Computed values

crystal  space group  method  remark  enthalpy of mixing ΔH<sub>mix</sub> from the R-3c end members Sc<sub>2</sub>Te<sub>3</sub> and Sc<sub>2</sub>Se<sub>3</sub> [meV atom⁻¹]
ordered Sc<sub>2</sub>Te<sub>0.5</sub>Se<sub>2.5</sub>  C2, No. 5  HSE06  -  15.99
ordered Sc<sub>2</sub>Te<sub>1.5</sub>Se<sub>1.5</sub>  C2, No. 5  AM05  doubtful: it includes the strain energy of another functional's geometry  31.08